O at the Σ27 (115)[1-10] symmetric tilt grain boundary in fcc Cu, one solute atom per 1.00 nm² by RPBE (remark: the same calculation in r2SCAN missed its lab check) => E_seg at the most stable segregation site, relative to an interstitial site in bulk Cu (negative if bound) -0.67 eV